First-principles data

Formula  System  Theory  Mean length of the Ga atom's bonds to the host (in the second atomic layer) [Å]  Mean length of the Ga atom's bonds to the host (in the fourth atomic layer) [Å]  Mean length of the Ga atom's bonds to the host (in the sixth atomic layer) [Å]
H/AlN(000-1)  neutral Ga atom on Al's site, 75% H coverage of the top-layer atoms, lateral cell area 1.00 nm²  r2SCAN+rVV10  1.93  1.95  1.94